Compound	System	Method	Remark	Result
thermal ALD of CoSi2 on Si-terminated CoSi2(111) using Co2(CO)8 and then SiH4	doses: 10 Pa for 2 s then 100 Pa for 10 s, with 5 s purges	a mean-field microkinetic model on rev-vdW-DF2 (worse than guessing on published processes)	this model missed its lab check; growth from the precursor alone may be false; the model has no sink for the precursor's carbon, so any that stays limits growth; self-limited growth, with solid SiC favoured	net Co growth per cycle at 300 °C 0.47 atoms/nm²; net Si growth per cycle at 300 °C 0.92 atoms/nm²
thermal ALD of CoSi on Co/Si-terminated CoSi(100) from CoCp(CO)2, then SiHCl3, then H2	doses: 10 Pa for 2 s then 100 Pa for 10 s then 100 Pa for 10 s, with 5 s purges	a mean-field microkinetic model on r²SCAN+rVV10//rev-vdW-DF2 (worse than guessing on published processes)	this model missed its lab check; growth from the precursor alone may be false; the model has no sink for the precursor's carbon, so any that stays limits growth; some by-products' volatility is assumed; the slab's lower magnetic state isn't used; no growth of CoSi, with solid C favoured; that may be false, as this functional puts deposition too far uphill; not yet steady	net Co growth per cycle at 100 °C 0.00 atoms/nm²; net Si growth per cycle at 100 °C 0.026 atoms/nm²